DFT results

We ran r²SCAN, over all directions on ZrTl$_2$O$_3$ (P2$_1$/m) and found that its electron effective mass is 0.31 m_e. We ran r²SCAN+rVV10 on Y12Si5S28 (P1) and found that its mean atomic volume is 21 Å³ per atom. When Al₂BiSb (#122) is calculated with HSE, the computed band-gap energy is 1.3 eV. When Ga$_5$AgSe$_4$S$_4$ (P$\bar{4}$2m) is calculated with HSE, the computed E$_g$^dir is 1.83 eV and the computed energy gap including spin-orbit interaction is 1.49 eV. We ran r²SCAN on GaPt$_{15}$B$_{16}$ (Cm) and found that its compression modulus is 192 GPa. When the (10$\bar{1}$0) Ta$_2$Mn$_4$O$_9$ surface (P$\bar{3}$c1) is calculated with r²SCAN+U, the surface energy σ is 1.0 J/m2. We ran the study of a defect (r²SCAN+rVV10, against HSE06's band edges) on a Co$_{\mathrm{i}}$ center in Ge$_2$TeSe (Pm) and found that its defect formation energy for a midgap Fermi level, minimized over the allowed atomic chemical potentials is 2.01 eV and its interstitial E$_f$ at E$_F$ = E$_g$/2 (elemental chemical potential) is 1.38 eV. When the (211) HgTh$_2$ surface (I4/mcm) is calculated with r²SCAN, the work function Φ is 3.6 eV. When PdTa$_2$S$_6$ (C2/m) is calculated with optB86b-vdW, the enthalpy of formation is -0.9 eV atom⁻¹. When Y2Co3Ge5 (Ibam) is calculated with r²SCAN, the elongation of the Wulff polyhedron is 1.17, the equilibrium morphology flatness is 1.054, the surface area fraction of the dominant form on the equilibrium crystal shape is 29 %, the weighted surface energy γ̄ (Wulff shape) is 1.29 J/m2, the E$_f$ of a 5 nm nanoparticle is -0.365 eV atom⁻¹ and the Wadell sphericity of the Wulff polyhedron is 0.94. When Hf$_8$C$_2$O (C2/m) is calculated with r²SCAN, the enthalpy of formation is -0.9 eV atom⁻¹. When GaSiSe (R$\bar{3}$m) is calculated with r²SCAN, the compression modulus is 29 GPa. When the (100) L12 AlCu$_3$ surface is calculated with r²SCAN, the surface energy σ is 1.8 J/m2. We ran the study of adsorption in HSE06 (starting from r²SCAN's structures) on the (10-10) surface of Ag2GaAlO4 (P-3m1) and found that its CO adsorption energy (HSE06) is -0.22 eV, its H$_2$O adsorption energy (HSE06) is -0.69 eV and its HSE06 adsorption energy difference (CO minus H$_2$O) is 0.47 eV. When a N$_{\mathrm{i}}$ center in Zr$_3$MgO (Cmcm) is calculated with r²SCAN, the N binding energy (one added atom) is 3.15 eV, the relaxation volume Ω$_{rel}$ of an interstitial nitrogen atom is 0.2 Å^3 and the difference in total cell magnetic moment (with minus without one interstitial N atom) is 0.00 μ_B. We ran r²SCAN on Hf8C3N5 (I4/mmm) and found that its volumetric mass density is 13.35 g cm⁻³, its decomposition energy ΔE$_d$ (compound minus competing phases) is 8 meV per atom, its energy of cohesion is 7.75 eV atom⁻¹ and its total DOS at the Fermi energy is 0.20 per eV per atom.